{"compound": "Rb2LiRhBr6(11-20)", "space_group": "No. 164", "system": "14.5 Å film", "method": "MS1", "calculated minimum vertical band gap [eV]": 2.033}
{"compound": "Ag4SiO4(001)", "space_group": "No. 86", "system": "9.3 Å film", "method": "HSE06", "calculated minimum vertical band gap [eV]": 1.481}